First-principles data

formula  symmetry  system  theory  remark  result
amorphous Al<sub>2</sub>O<sub>3</sub> surface with OH at an areal density of 7.2 nm⁻²  -  Mg atom (bonded to 2 C, and to 4 O of the surface) of adsorbed MgCp2 (with a ligand detached from its metal), adsorbed at an areal density of 0.90/nm²  r2SCAN on r2SCAN+rVV10 geometries  one small patch, and a learned potential made the glass; the surface is metastable, as it has a lower form; partly dissociated, with a bond stretched by over 18%; a bond of the surface opens  Bader charge of Mg (ground state) 1.69 e; Bader charge of Mg (with the core hole, counting its charge) 2.14 e; adsorbate's gain of Bader electrons with the core hole (which overstates the charge transfer) 0.20
IrSi  Pnma  Mg migration by the vacancy mechanism, on Si's site, paired with a vacancy of Si, axes b < a < c  r²SCAN  -  Bader charge of Mg (at the transition state) 1.60 e; magnetic moment of Mg (at the transition state) 0 μB; relaxation volume (at the transition state) 3.1 Å³; shortest Mg-Si distance (at the transition state) 2.47 Å; shortest Mg-Ir distance (at the transition state) 2.50 Å
magnesium in place of an titanium atom in amorphous Ti<sub>38</sub>B<sub>25</sub>N<sub>37</sub>  -  mean of the per-site values  r²SCAN  a learned potential made the glass  Bader charge of Mg 1.69 e; Bader volume of Mg 4.9 Å³; magnetic moment of Mg 0 μB; distance from Mg to its nearest atom 2.05 Å
cubic C1 Nb1  Fm-3m  vacancy-mediated Mg diffusion, substitutional on the Nb site, paired with V_Nb  r²SCAN  -  Bader charge of Mg (at the transition state) 1.68 e; magnetic moment of Mg (at the transition state) 0 μB; relaxation volume (at the transition state) 3.8 Å³; shortest Mg-C distance (at the transition state) 2.14 Å; shortest Mg-Nb distance (at the transition state) 2.58 Å